Computed values

- Sc₆MoO₁₂ (space group No. 148): r2SCAN bulk over shear modulus 2.24, longitudinal sound speed 8.14 km/s, transverse sound speed 4.30 km/s, mean sound speed 4.81 km/s, Debye temperature 638 K, minimum lattice thermal conductivity 1.9 W/(m K)
- Hf₃Rh₂PdAl₃ (space group No. 189): r2SCAN (remark: metallic, and in good metals electrons carry most of the heat) bulk over shear modulus 3.17, longitudinal sound speed 4.78 km/s, transverse sound speed 2.25 km/s, mean sound speed 2.53 km/s, Debye temperature 294 K, minimum lattice thermal conductivity 0.78 W/(m K)
- Bi₁₄WO₂₄ (space group No. 87): r2SCAN (remark: metallic, and in good metals electrons carry most of the heat) bulk over shear modulus 1.69, longitudinal sound speed 3.23 km/s, transverse sound speed 1.86 km/s, mean sound speed 2.06 km/s, Debye temperature 242 K, minimum lattice thermal conductivity 0.60 W/(m K)
- Cu₄ZrTe₄ (space group No. 121): r2SCAN+rVV10 bulk over shear modulus 2.04, longitudinal sound speed 3.91 km/s, transverse sound speed 2.13 km/s, mean sound speed 2.37 km/s, Debye temperature 244 K, minimum lattice thermal conductivity 0.54 W/(m K)
- Sc₂Co₂Sn₂C (space group No. 12): r2SCAN (remark: metallic, and in good metals electrons carry most of the heat) bulk over shear modulus 2.35, longitudinal sound speed 4.87 km/s, transverse sound speed 2.54 km/s, mean sound speed 2.84 km/s, Debye temperature 331 K, minimum lattice thermal conductivity 0.85 W/(m K)
- UOsB4 (space group Cmmm): r2SCAN (remark: metallic, and in good metals electrons carry most of the heat) bulk over shear modulus 1.28, longitudinal sound speed 6.35 km/s, transverse sound speed 3.93 km/s, mean sound speed 4.33 km/s, Debye temperature 593 K, minimum lattice thermal conductivity 1.7 W/(m K)
- Y₂HfIr₄Si₃ (space group No. 115): r2SCAN (remark: metallic, and in good metals electrons carry most of the heat) bulk over shear modulus 2.73, longitudinal sound speed 4.87 km/s, transverse sound speed 2.42 km/s, mean sound speed 2.71 km/s, Debye temperature 310 K, minimum lattice thermal conductivity 0.80 W/(m K)
- AuRh2Se4 (space group Fd-3m): r2SCAN (remark: metallic, and in good metals electrons carry most of the heat) bulk over shear modulus 4.99, longitudinal sound speed 3.99 km/s, transverse sound speed 1.59 km/s, mean sound speed 1.80 km/s, Debye temperature 194 K, minimum lattice thermal conductivity 0.53 W/(m K)